Calculated properties

NiAsO3 (space group P-31m, no. 162), temperature: 300 / Boltzmann equation in r2SCAN+U / mean width of the phonons, as a share of their frequency, at 300 K by the Boltzmann equation in r2SCAN+U 1.40 % / share of the lattice thermal conductivity that is tunnelling between modes at 300 K by the Boltzmann equation in r2SCAN+U 1.00 %